{"formula": "hexagonal GeSb3Zr5(10-10) slab", "sg": "P63/mcm, No. 193", "xc": "learned potential, on a structure that it relaxed and DFT didn't", "adsorption energy of CO by a learned potential, on a structure that it relaxed and DFT didn't [eV]": -1.74}
{"formula": "L12 AgAu3(111) slab", "sg": "Pm-3m, No. 221", "xc": "learned potential, on a structure that it relaxed and DFT didn't", "adsorption energy of CO by a learned potential, on a structure that it relaxed and DFT didn't [eV]": -0.18}
{"formula": "BaNi3Si2", "sg": "P63/mmc", "case": "(11-20) surface", "xc": "learned potential, on a structure that it relaxed and DFT didn't", "adsorption energy of CO by a learned potential, on a structure that it relaxed and DFT didn't [eV]": -1.64}
{"formula": "CaTi3Bi4", "sg": "Fmmm", "case": "(001) surface, slab: large", "xc": "learned potential, on a structure that it relaxed and DFT didn't", "adsorption energy of CO by a learned potential, on a structure that it relaxed and DFT didn't [eV]": -0.423}
{"formula": "monoclinic BBeTa2(100) slab", "sg": "P21/m, No. 11", "xc": "learned potential, on a structure that it relaxed and DFT didn't", "adsorption energy of CO by a learned potential, on a structure that it relaxed and DFT didn't [eV]": -3.97}
{"formula": "tetragonal RuScSn(001) slab", "sg": "I4/mmm, No. 139", "xc": "learned potential, on a structure that it relaxed and DFT didn't", "adsorption energy of CO by a learned potential, on a structure that it relaxed and DFT didn't [eV]": -0.59}
{"formula": "Pd4Cu", "sg": "I4/mmm", "case": "(105) surface", "xc": "learned potential, on a structure that it relaxed and DFT didn't", "adsorption energy of CO by a learned potential, on a structure that it relaxed and DFT didn't [eV]": -1.714}
{"formula": "NiFeV4O12", "sg": "C2", "case": "(100) surface, slab: large", "xc": "learned potential, on a structure that it relaxed and DFT didn't", "adsorption energy of CO by a learned potential, on a structure that it relaxed and DFT didn't [eV]": -0.729}
{"formula": "tetragonal AlAsCrO3Sr2(001) slab", "sg": "P4/nmm, No. 129", "xc": "learned potential, on a structure that it relaxed and DFT didn't", "adsorption energy of CO by a learned potential, on a structure that it relaxed and DFT didn't [eV]": -0.38}